the reaction Rh(CH2CHCH2)3* + O* → Rh(CH2CHCH2)2* + CH2CHCH2O* on Rh(111) precovered with 10.2 O per nm², 1.57 nm² cell | rev-vdW-DF2 (remark: this method missed its lab check on clean surfaces' barriers; only an estimate, as no saddle converged; the clean surface's cell may differ in width; the clean surface's value is doubtful; it binds differently on the clean surface) | energy of the transition state less that on the clean surface, both relative to the gas 1.80 eV